[r2SCAN meta-GGA] As2O4Sr(001) (P21/c, #14): surface energy σ = 0.16 J m⁻²
[r2SCAN meta-GGA] COZr2(0001) (P63/mmc, #194): surface energy σ = 1.24 J m⁻²
[r2SCAN+rVV10] Na6S5Se(11-20) (P-62m, #189): surface energy σ = 0.42 J m⁻²
[r2SCAN meta-GGA] CaAl2SiO6 (C2), (100) surface: surface energy σ = 2.28 J m⁻²
[optB86b-vdW] PtBi (Pmma), (102) surface (remark: perhaps lowered by a distortion): surface energy σ = 0.74 J m⁻²
[r2SCAN+rVV10] As6Pt9Si2(331) (Fm-3m, #225): surface energy σ = 1.22 J m⁻²
[r2SCAN+D4] SbTe2(0001) (P63mc, #186): surface energy σ = 0.15 J m⁻²
[r2SCAN+rVV10] Bi2B3Br3 (P1), (121) surface: surface energy σ = 0.15 J m⁻²